Relaxed structures from a DFT study of the reaction Si3H8* → SiH3SiHSiH3* + H* on Si-terminated IrSi(011) (axes b < a < c) precovered with 4.4 PF3 per nm²

They can include metastable forms and reference structures, such as a clean host or a free molecule. Learned potentials proposed many of the starting structures, and made any amorphous part.

A slab (F21Ir48P7Si48), relaxed in rev-vdW-DF2 with the first 48 atoms held:
124
Lattice="13.176 0 0 -5.5698 11.9409 0 0 0 27.5" pbc="T T F"
Si 6.923 2.416 6
Si -0.296 2.818 6
Si 2.237 5.401 6
Si 8.194 5.803 6
Si -2.449 8.386 6
Si 3.507 8.788 6
Si 6.04 11.371 6
Si -1.179 11.774 6
Ir 0.398 0.6 6.788
Ir 4.62 2.107 6.788
Ir 8.888 3.585 6.788
Ir -0.066 5.092 6.788
Ir 4.201 6.571 6.788
Ir 8.423 8.078 6.788
Ir -0.485 9.556 6.788
Ir 3.737 11.063 6.788
Ir 6.696 0.194 7.05
Ir 10.963 1.672 7.05
Ir 2.009 3.179 7.05
Ir 6.277 4.657 7.05
Ir -2.677 6.164 7.05
Ir 1.59 7.643 7.05
Ir 5.812 9.15 7.05
Ir -3.096 10.628 7.05
Si 2.703 0.961 7.837
Si 8.66 1.364 7.837
Si 11.193 3.947 7.837
Si 3.973 4.349 7.837
Si 6.506 6.932 7.837
Si -0.713 7.334 7.837
Si 1.82 9.917 7.837
Si 7.777 10.319 7.837
Si 12.434 0.724 8.916
Si 5.215 1.126 8.916
Si 7.747 3.709 8.916
Si 0.528 4.111 8.916
Si 3.061 6.694 8.916
Si 9.018 7.096 8.916
Si -1.625 9.68 8.916
Si 4.331 10.082 8.916
Ir 10.131 0.415 9.704
Ir 1.222 1.894 9.704
Ir 5.444 3.401 9.704
Ir 9.712 4.879 9.704
Ir 0.758 6.386 9.704
Ir 5.025 7.864 9.704
Ir -3.929 9.371 9.704
Ir 0.339 10.849 9.704
Ir 3.301 0.002 9.895
Ir 7.541 1.505 9.908
Ir -1.38 2.986 9.903
Ir 2.846 4.493 9.909
Ir 7.101 5.966 9.898
Ir -1.837 7.465 9.904
Ir 2.419 8.949 9.904
Ir 6.65 10.452 9.896
Si 3.514 2.278 10.706
Si 9.473 2.679 10.771
Si -1.128 5.229 10.782
Si 4.78 5.663 10.783
Si 7.351 8.21 10.763
Si 0.105 8.624 10.762
Si 2.687 11.189 10.757
Si -4.615 11.65 10.765
Si 6.204 2.485 11.829
Si 8.55 5.144 11.845
Si -3.2 8.413 11.843
Si -0.801 11.049 11.827
Si 5.298 11.422 11.849
Si 0.079 2.143 11.871
Si 1.46 5.46 11.881
Si 3.868 8.098 11.862
Ir 6.88 0.248 12.476
Ir 10.949 1.882 12.516
Ir 6.283 4.86 12.526
Ir -2.508 6.232 12.522
Ir 1.576 7.835 12.543
Ir 5.991 9.216 12.502
Ir -3.115 10.81 12.466
Ir 2.156 3.266 12.563
Ir 4.211 1.302 12.746
Ir 8.294 2.825 13.235
Ir -0.501 4.297 13.195
Ir 3.652 5.836 13.191
Ir 8.016 7.275 13.205
Ir -1.041 8.859 13.192
Ir 3.328 10.252 13.185
Ir 7.454 11.83 13.169
Si 9.125 0.632 13.328
Si 4.445 3.573 13.319
Si 8.226 9.601 13.317
Si 0.983 10.03 13.344
Si 1.917 1.051 13.372
Si 10.305 4.048 13.371
Si -0.284 6.633 13.414
Si 5.672 7.034 13.378
P -1.667 9.389 15.235
P 7.521 2.558 15.297
P 8.343 6.77 15.324
P 3.442 9.793 15.342
P 7.024 11.735 15.338
P -0.397 3.853 15.356
P 3.24 5.72 15.359
F -1.274 10.832 15.735
F 7.179 1.101 15.817
F 6.194 3.237 15.825
F -3.153 9.392 15.793
F 9.791 6.556 15.922
F 0.502 2.728 16
F 2.746 4.371 16.021
F 7.67 5.502 15.976
F 4.345 8.663 15.975
F 6.52 10.392 16.002
F 11.589 0.774 16.055
F 11.439 3.52 16.135
F 2.248 6.696 16.096
F 2.099 9.438 16.11
F 0.655 0.009 16.298
F 0.045 5.045 16.292
F 4.491 5.929 16.301
F 3.867 10.974 16.295
F 7.83 7.816 16.384
F -1.021 8.577 16.424
F 8.474 2.962 16.481
